First-principles data

formula	system	method	remark	log k (base 10, k in s⁻¹) for the surface reaction from the adsorbed state at 250 °C
OH-terminated amorphous HfO2 (6.7 OH nm⁻²)	reaction C8H11O2Si* + H2O → C8H12O3Si + H* at a full inhibitor layer of trimethoxy(phenyl)silane (bound by SiPh(OMe)3 + H* → SiC8H11O2* + CH4O; 2.5 per nm²), 10 Pa gas pressure, 1.19 nm² cell	transition-state theory on optB88-vdW//r2SCAN+rVV10	r2SCAN+rVV10 missed its lab check on layers' densities and losses; a higher saddle may lie on the way; one patch of a glass that a learned potential made; with estimated vibrations	1.0